Calculated properties

Within one-shot HSE06 on r2SCAN+rVV10 orbitals and geometries, a free-standing ZrO₂ slab (parent phase: monoclinic P21/c, orientation: (001), cation layers: 6) (2×1 cell, bare, doped with 1 Ti for Zr per 54 Å² cell, dopants in the outermost cation layer) (remark: not checked against measurements) is found to have an energy of solution of rutile TiO₂ with formation of monoclinic ZrO₂ of -0.592 eV per Ti.
an antipolar Pbca Hf₀.₅Zr₀.₅O₂ (001) slab in vacuum (6 cation layers) (indexed on a 10.0 × 5.2 × 5.1 Å cell, Hf and Zr in alternate planes, bare, doped with 1 Ti for Hf per 53 Å² cell, dopants in the second cation layer) was studied in r2SCAN+rVV10 (remark: not checked against measurements; includes a lasting rearrangement of the host), where its energy of solution of rutile TiO₂ with formation of monoclinic HfO₂ equals 0.317 eV per Ti and its vacuum-level step change ΔΔE_vac (doped minus undoped, dopant side minus opposite side) equals 0.76 eV.